Simulation summary

At the the relaxation of a second structure type (r²SCAN) level, NaCdAs [Pnma] shows a calculated Kohn–Sham gap change on transformation to the half-Heusler phase of -0.09 eV and a volume change on transformation to the half-Heusler structure of 3.4 %.
According to the relaxation of a second structure type (r²SCAN), hexagonal sodium cadmium phosphide (NaCdP) [P6_3/mmc] has a calculated Kohn–Sham gap change on transformation to the half-Heusler phase of -0.23 eV and a volume change on transformation to the half-Heusler structure of -4.2 %.
According to the relaxation of a second structure type (r²SCAN), hexagonal sodium zinc phosphide (NaZnP) [P6_3/mmc] has a calculated Kohn–Sham gap change on transformation to the half-Heusler phase of -0.56 eV and a volume change on transformation to the half-Heusler structure of -6.1 %.
According to the relaxation of a second structure type (r²SCAN), tetragonal potassium strontium arsenide (KSrAs) [P4/nmm] has a calculated Kohn–Sham gap change on transformation to the half-Heusler phase of 0.13 eV and a volume change on transformation to the half-Heusler structure of -5.2 %.
At the the relaxation of a second structure type (r²SCAN) level, orthorhombic Ac-Pt-Bi compound AcPtBi [Pnma] shows a calculated Kohn–Sham gap change on transformation to the half-Heusler phase of 0.00 eV and a volume change on transformation to the half-Heusler structure of 5.0 %.
At the the relaxation of a second structure type (r²SCAN) level, tetragonal sodium calcium antimonide (NaCaSb) [P4/nmm] shows a calculated Kohn–Sham gap change on transformation to the half-Heusler phase of 0.53 eV and a volume change on transformation to the half-Heusler structure of 13.5 %.